* NiSi [Pnma], isolated 0.84 nm thick (001) slab, 12-atomic-layer slab, Si-terminated on both sides, unrelaxed spacing of 0.59 Å to the subsurface Ni layer, ordered Cl adlayer (5.9 atoms/nm²) on the top surface, T = 300 K, transport along [010], projected onto atomic spheres: r²SCAN ballistic conductance fraction on the Cl adatoms 1.9 %, relative contribution of atomic layer 1 from the top (silicon) to the ballistic conductance 3.3 %, relative contribution of atomic layer 2 from the top (nickel) to the ballistic conductance 15.3 %, relative contribution of atomic layer 3 from the top (nickel) to the ballistic conductance 9.7 %, relative contribution of atomic layer 4 from the top (silicon) to the ballistic conductance 3.1 %, relative contribution of atomic layer 5 from the top (silicon) to the ballistic conductance 3.4 %
* gas-phase reaction Ir(Me-amd)(chd) → Ir(chd) + Me-amd, Me-amd: N,N'-dimethylacetamidinato, chd: 1,3-cyclohexadiene: a collision-limit estimate on PBE0-D3(BJ) (remark: not checked against measurements) upper-bound log10 k(p→∞) at 200 °C, with k in s⁻¹ -31.0, upper-bound log10 k(p→∞) at 300 °C, with k in s⁻¹ -22.0, upper-bound log10 k(p→∞) at 400 °C, with k in s⁻¹ -15.6
* Al(CH3)3(ads) + TiI4(ads) → Al(CH3)3I(ads) + TiI3(ads) on Al-terminated γ-TiAl(110): harmonic transition-state theory on r²SCAN+rVV10//rev-vdW-DF2 (remark: the same calculation in rev-vdW-DF2 missed its lab check on barriers; the energy of spin polarization is rev-vdW-DF2's; the saddle is only one stage's, and another may be higher; DFT didn't follow the whole path; the slab's lower magnetic state isn't used) log10 of the reverse rate constant in s⁻¹ at 300 °C, per site at unit coverages 2.9
* clean C54-TiSi2(001) slab, surface Ti atom (bonded to 7 Si, and to O of the adsorbate; level with the adsorbate-free surface's top heavy atom) beside intact adsorbed acetone, adsorbate coverage of 0.64 per nm²: RPBE ΔSCF on r²SCAN+rVV10 geometries (remark: its lab check passed, but had no case like this; the thin slab distorts; the surface is metastable, as it has a lower form; its calibration, in a metal, may not carry over) Ti 2p3/2 core-level binding energy relative to EF (calibrated against one experimental peak) 453.93 eV
* (101) surface of α-cristobalite SiO2 with a single-silanol density of 4.9 nm⁻², surface O atom (bonded to H and Si, and to Al of the adsorbate; donating an H bond to O; 0.1 Å below the adsorbate-free surface's top heavy atom) beside the adsorbed product of the step O-H* + AlCl3 → O-AlCl2* + HCl, adsorbate coverage of 0.61 per nm²: HSE06 ΔSCF on r²SCAN+rVV10 geometries (remark: its lab check passed, but had no case like this; the product may have lower forms) binding energy Eb of the oxygen 1s level with respect to the vacuum level of the surface without adsorbates (calibrated to one measured line) 540.21 eV, O 1s binding energy shift relative to the substrate peak 2.26 eV
* Ga2O3 [C2/m], isostructural with β-Ga2O3, b < c < a setting, β = 104°, [100] compressive loading, remaining stresses relaxed to zero: PBEsol true compressive stress at 7.5% compression 7.56 GPa, true compressive stress at 8% compression 7.67 GPa, true compressive stress at 8.5% compression 7.72 GPa, true compressive stress at 10% compression 7.46 GPa
* a-In–Ga–Zn–O with cation ratio In:Ga:Zn = 1:3:6, Zn atom (bonded to 4 O; to 5 O without the defect; 2.39 Å from the defect) at an O vacancy (charge +2; the missing O was bonded to 1 Ga and 3 Zn; nearest metals Zn at 2.1 Å, Zn at 2.4 Å, Ga at 2.5 Å, Ga at 2.9 Å and Zn at 3.2 Å): r²SCAN (remark: not checked against measurements; a learned potential made the glass; the structure isn't a minimum in HSE06; includes a lasting rearrangement of the glass; without the cell's charged background, about 0.2 eV higher per unit of positive charge; with the core hole its sign may differ) Zn 1s BE shift (initial state only) vs. mean Zn BE of the defect-free film 0.10 eV, Zn 1s binding energy shift without final-state effects, relative to the same atom in the absence of the defect 0.38 eV
* Ti(0001) + 7.6 F nm⁻² (terrace), etch step *TiF + *F → TiF2(g) (the Ti is an adatom, and takes F from the terrace), simulation cell with a 1.19 nm² cross-section parallel to the surface: r²SCAN+rVV10 (remark: not checked against measurements; its electronic state is in doubt; r2SCAN+rVV10's magnetism here may be an artefact; the initial surface has a lower form; the open-shell product is less sure) overall reaction energy to the desorbed products 4.26 eV
* Rh self-diffusion along the coincidence interface of Rh(111) with Ti-terminated TiN(111), 16:13 heterointerface supercell, azimuthal angle 13.9°, misfit strain of -0.4% and -0.4% accommodated in TiN: RPBE (remark: the same calculation in r2SCAN missed its lab check; an idealized interface) Rh vacancy migration energy along [-101] 1.66 eV, Rh vacancy migration energy along [1-21] 1.66 eV, diffusion barrier of the Rh self-interstitial along [-101] 1.26 eV, diffusion barrier of the Rh self-interstitial along [1-21] 1.26 eV
* Ru(0001) + 1.0 O nm⁻² (terrace), etch step *RuO + *O → RuO2(g) (the Ru is an adatom, and takes O from the terrace), simulation cell with a 1.01 nm² cross-section parallel to the surface: RPBE//r²SCAN+rVV10 (remark: not checked against measurements; a higher saddle may lie on the way; a structure isn't fully relaxed; its electronic state is in doubt; the saddle may be that of another motion) activation barrier 0.50 eV, energy barrier of the back reaction from the adsorbed products 0.13 eV
* dissociation of adsorbed NHNH into adsorbed NHN and H on the N/Ti-terminated TiN(100) surface: harmonic transition-state theory on rev-vdW-DF2 (remark: this method missed its lab check on barriers) log10 of the forward rate coefficient in s⁻¹ at 200 °C -1.9, log10 of the forward rate coefficient in s⁻¹ at 300 °C 0.7, log10 of the forward rate coefficient in s⁻¹ at 400 °C 2.5, log10 of the reverse rate constant in s⁻¹ at 300 °C, per site at unit coverages 7.3, log10 of the reactive sticking coefficient at 300 °C 0.0
* gas-phase reaction AlCl2(SH) → AlCl2 + SH: a collision-limit estimate on r²SCAN-D4//PBE0-D3(BJ) (remark: not checked against measurements) upper-bound log10 k(p→∞) at 200 °C, with k in s⁻¹ -24.1, upper-bound log10 k(p→∞) at 300 °C, with k in s⁻¹ -16.8, upper-bound log10 k(p→∞) at 400 °C, with k in s⁻¹ -11.8
* AlN(10-10), with one OH on each top Al and one H on each top N, after adsorbing 4.3 HF per nm², simulation cell with a 0.93 nm² cross-section parallel to the surface: rev-vdW-DF2//r²SCAN+rVV10 (remark: a rebuilt layer, which a real surface needn't reach; the starting surface has a lower form) vacuum-level shift ΔE_vac from the unmodified surface, with the slab-interior potential as reference -1.22 eV
* bare Cu(111) slab, RuO4 adsorbed on a full inhibitor layer of butylamine (bound by BuNH2 → C4H10N* + ½ H2; 6.1 per nm²), less one molecule per cell,, cell footprint 1.48 nm²: rev-vdW-DF2//r²SCAN+rVV10 (remark: not checked against measurements) molecular ΔE_ads (negative for binding) -2.62 eV
* diffusion of the interstitial N along the (211) twin boundary in θ-CuAl2: r²SCAN (remark: not checked against measurements) segregation energy referenced to the identical defect in bulk CuAl2 (negative values favor segregation) -0.22 eV
* O interstitial in amorphous In-Ga-Zn-O (In:Ga:Zn = 1:3:2), site hosting a peroxide anion at net defect charge 0, cation–O distances 1.92 Å (Ga) and 2.12 Å (Zn) for one atom, 1.89 Å (Ga) and 2.00 Å (Zn) for the other: HSE06 (relaxed in HSE06) (remark: a learned potential made the glass; not checked against measurements, and a related check on crystals missed; one site in one model) effective electron–electron correlation energy U -0.77 eV